Calculated properties

Compound, Space group, System, Theory, Remark, Result, experiment
ThCu₂P₂, "P-3m1, trigonal", -, DFT (r2SCAN), -, energy of formation -0.88 eV per atom, -
TiNb2, P-3m1, -, DFT (r2SCAN), -, bulk modulus 153 GPa, -
Ca₅As₃, "P6₃/mcm, hexagonal", -, DFT (r2SCAN), -, density 3.34 g/cm³; energy above competing phases -22 meV/atom; cohesive energy 3.69 eV/atom; states at Fermi level 0.06 per eV per atom, "density 3.42 g/cm³ (Mn5Si3 type, X-ray density, X-ray diffraction)"
zinc cobaltite, "P4₁22, tetragonal", -, DFT (r2SCAN), -, bulk modulus 211 GPa, -
CdGa₄ON₄, "P3m1, trigonal", temperature: 300, DFT (r2SCAN), -, lattice thermal conductivity along c at 300 K by the Boltzmann equation in r2SCAN 17.71 W/(m K), -
CuBe₂O₃, "P4₂/mmc, tetragonal", temperature: 300, Boltzmann equation in the hybrid HSE06, without scattering by spins, mean lattice thermal conductivity in HSE06 at 300 K 76.7 W/(m K); lattice thermal conductivity in its worst direction at 300 K by the Boltzmann equation in HSE06 34.00 W/(m K); ratio of the best direction's lattice thermal conductivity to the worst's at 300 K by the Boltzmann equation in HSE06 2.88, -
Mg3Sb2, R-3c, -, r²SCAN+rVV10, -, density 3.87 g/cm³; cohesive energy 2.65 eV/atom, Mg3Sb2 (P-3m1): density 4.09 g/cm³
ScTiSbO₆, "P312, trigonal", temperature: 300, Boltzmann equation in r²SCAN, -, "mean lattice thermal conductivity at 300 K by the Boltzmann equation in r2SCAN 7.41 W/(m K); lattice thermal conductivity in r2SCAN at 300 K in the worst direction 6.60 W/(m K); ratio of the best direction's lattice thermal conductivity to the worst's at 300 K by the Boltzmann equation in r2SCAN 1.17; mean width of the phonons, as a share of their frequency, at 300 K by the Boltzmann equation in r2SCAN 2.09 %; share of the lattice thermal conductivity that is tunnelling between modes at 300 K by the Boltzmann equation in r2SCAN 4.34 %", -